Calculations on an O vacancy with 2 N in place of 2 O beside it near the interface of amorphous SiO2 on amorphous InGaZnO4 (3.3 Å into the amorphous InGaZnO4 from interface 1) with HISS (remark: one site in one model; shallow levels aren't counted; includes a wider rearrangement of the stack; a more oxidized form may be more stable) yield a stable charge with the Fermi level at the VBM of amorphous InGaZnO4 of 6 e and a stable charge with the Fermi level at the CBM of amorphous InGaZnO4 of 0.00 e.
Calculations on Zn substituting for Al near the a-Al2O3/a-InGaZnO4 interface (0.0 Å into the amorphous InGaZnO4 from interface 1, at a site bonded to 5 O) with HISS (remark: one site in one model; shallow levels aren't counted) yield a stable charge with the Fermi level at the VBM of amorphous InGaZnO4 of 1 e and a stable charge with the Fermi level at the CBM of amorphous InGaZnO4 of -1 e.